Computed values

According to LAK on r²SCAN geometries, an O atom (bonded to 1 In, 1 Ga and 1 Zn; 2.87 Å from the defect) at interstitial H (charge -1; as a hydroxyl; nearest metals Ga at 2.4 Å, In at 2.7 Å, Ga at 2.7 Å, In at 2.9 Å and Ga at 3.2 Å) in amorphous InGaZnO4 quenched at 3 K/ps (remark: such values missed their lab check; a learned potential made the glass; it may ionize in a larger cell; metals trap two of the electrons, and in HSE06 such forms are almost never as stable as charge +1) has a ¹⁷O quadrupole coupling C_Q (eQV_zz/h) of 4.92 MHz.